formula	space group	case	functional	remark	ΔE_sub [eV]
AgIn3P2Se2	P-4m2, No. 115	Cd_In center (next to 4 P), 1 in 12	optB88-vdW	doubtful: it includes the strain energy of another functional's geometry	0.6